- H interstitial near the nitrided SiO₂/4H-SiC interface on the polar faces, 4.9 Å into the 4H-SiC from interface 1, the Si face, (0001), of 4H-SiC against nitrided SiO2, bonded to 1 C + 1 Si at charge +1, bonded to 4 Si at charge -1: DFT-HSE06 (remark: one site in one model; a metastable level; its depth differs with its charge; this method missed its lab check) defect level (0/-1) above EV of 4H-SiC 1.21 eV, energy of the 4H-SiC CBM above the 0/-1 transition level 1.93 eV, (0/-1) charge transition level above the VBM of amorphous SiO₂ 3.71 eV, (0/-1) charge transition level below the CBM of amorphous SiO₂ 3.76 eV